DFT results

At the r2SCAN+rVV10 level, the reaction CoCp(CO)2 → CoCp(CO)2* (between the inhibitors; CoCp(CO)2 = dicarbonyl(cyclopentadienyl)cobalt) at a full inhibitor layer of bis(dimethylamino)dimethylsilane (bound by SiMe2(NMe2)2 → SiC6H17N2* + ½ H2; 1.9 per nm²) on clean Ru(0001) (surface cell area 1.57 nm²) (remark: not checked against measurements; the inhibitors move aside, over an unknown barrier; the top may be a constrained point on the way into the layer) shows a transition-state energy (relative to the separated reactants) of -0.31 eV and an activation barrier (from the adsorbed state) of 0.23 eV.

At the optB88-vdW//r2SCAN+rVV10 level, the reaction O-H* + MoCl5 → O-MoCl4* + HCl at a full inhibitor layer of HCOOH (bound by HCOOH + OH* → CHO2* + H2O; 4.5 per nm²), less one molecule per cell, on amorphous Al₂O₃ surface with an OH density of 7.2 nm⁻² (surface cell area 1.11 nm²) (remark: not checked against measurements; one patch of a glass that a learned potential made; the slab has a lower form) shows a transition-state energy (relative to the separated reactants) of 0.49 eV, an activation barrier (from the adsorbed state) of 2.05 eV, a shift of the transition-state energy by the inhibitor (inhibited less uninhibited surface, each at its best site) of 1.72 eV, a reaction energy (from the separated reactants to the adsorbed products) of -0.89 eV and a reaction energy (from the separated reactants to the separated products) of -0.40 eV.

At the r2SCAN+rVV10 level, the reaction [C2H3O2]* + MoCl5 → Cl* + [C2H3O2]MoCl4 at a full inhibitor layer of acetic acid (bound by AcOH + OH* → C2H3O2* + H2O; 3.4 per nm²) on amorphous SiO2 with 4.1 OH per nm² (1.45 nm² cell) (remark: not checked against measurements; from a constrained structure, not a true saddle; one patch of a glass that a learned potential made; the slab has a lower form) shows a transition-state energy (relative to the separated reactants) of 0.59 eV and an activation barrier (from the adsorbed state) of 1.77 eV.

At the r2SCAN+rVV10 level, the reaction [C2H3O2]* + AlMe3 → Me* + [C2H3O2]AlMe2* (AlMe3 = trimethylaluminium) at a full inhibitor layer of acetic acid (bound by AcOH → C2H3O2* + ½ H2; 6.7 per nm²) on clean Cu(111) (surface cell area 1.48 nm²) (remark: not checked against measurements; the top may be a constrained point on the way into the layer) shows a transition-state energy (relative to the separated reactants) of -0.17 eV.

According to r2SCAN+rVV10, the reaction Ru(EtCp)2 → C14H17Ru* + H* (by C-H scission, on the surface's metal atoms; Ru(EtCp)2 = bis(ethylcyclopentadienyl)ruthenium) at a full inhibitor layer of thiophene (bound by thiophene → C4H3S* + ½ H2; 3.9 per nm²), less one molecule per cell, on bare TiN(100) slab (surface cell area 1.78 nm²) (remark: not checked against measurements; from a constrained structure, not a true saddle) has a transition-state energy (relative to the separated reactants) of 0.15 eV, an activation barrier (from the adsorbed state) of 1.35 eV and a shift of the transition-state energy by the inhibitor (inhibited less uninhibited surface, each at its best site) of -0.17 eV.

At the HSE06-D3(BJ)//r2SCAN+rVV10 level, the reaction O-H* + Hf(MeCp)2Me2 → O-Hf(MeCp)Me2* + MeCpH (Hf(MeCp)2Me2 = dimethylbis(methylcyclopentadienyl)hafnium) at a full inhibitor layer of (dimethylamino)trimethylsilane (bound by SiMe3(NMe2) + H* → SiC3H9* + C2H7N; 2.5 per nm²) on amorphous HfO₂ surface with an OH density of 6.7 nm⁻² (surface cell area 1.19 nm²) (remark: not checked against measurements; from a constrained structure, not a true saddle; one patch of a glass that a learned potential made) shows a transition-state energy (relative to the separated reactants) of 2.98 eV, an activation barrier (from the adsorbed state) of 3.87 eV and a shift of the transition-state energy by the inhibitor (inhibited less uninhibited surface, each at its best site) of 3.14 eV.

At the r2SCAN+rVV10 level, the reaction MoF6 → MoF5* + F* on W(110), with half a layer of O in threefold hollows (2×1) (1.13 nm² cell) (remark: this method missed its lab check on barriers) shows a transition-state energy (relative to the separated reactants) of -1.81 eV.

At the r2SCAN+rVV10 level, the reaction [C6H5N]H* + MoOF4 → [C6H5N]MoOF3* + HF at a full inhibitor layer of aniline (bound by aniline → C6H6N* + ½ H2; 2.6 per nm²) on clean Mo(110) (surface cell area 1.54 nm²) (remark: not checked against measurements) shows a transition-state energy (relative to the separated reactants) of 0.05 eV, a reaction energy (from the separated reactants to the adsorbed products) of -1.01 eV and a reaction energy (from the separated reactants to the separated products) of -0.31 eV.